{"compound": "Al1 In5 P6", "space_group": "Cm", "system": "uniaxial ε_[001] = -3%, ε_⊥ = 0", "method": "GGA-PBEsol", "electron effective mass [m₀]": 0.09}
{"compound": "S1 Sb2 Se1 Te1", "space_group": "R3m", "system": "(0001)-plane biaxial strain: +1.5%, cell clamped out of plane", "method": "PBE+D3(BJ)", "remark": "doubtful", "electron effective mass [m₀]": 0.32}
{"compound": "Mo4 Se7 Te1", "space_group": "Cm", "system": "uniaxial ε_[001] = +2%, ε_⊥ = 0", "method": "GFN1-xTB (tight binding)", "electron effective mass [m₀]": 0.82}
{"compound": "Li1 Sb1 Se2", "space_group": "P3m1", "method": "GGA-PBEsol", "remark": "doubtful", "electron effective mass [m₀]": 0.11}
{"compound": "K2PdC2", "space_group": "P-3m1", "method": "PBEsol+SOC", "electron effective mass [m₀]": 0.37}
{"compound": "Na3Cl2I", "space_group": "P-3m1", "method": "GGA-PBEsol", "electron effective mass [m₀]": 0.36}
{"compound": "cubic perovskite PbTiO3", "method": "r²SCAN", "remark": "doubtful", "electron effective mass [m₀]": 0.72}
{"compound": "TiSi3O8", "space_group": "P-4m2", "system": "+2% uniaxial strain along [001], other dimensions held", "method": "r²SCAN", "remark": "doubtful", "electron effective mass [m₀]": 3.75}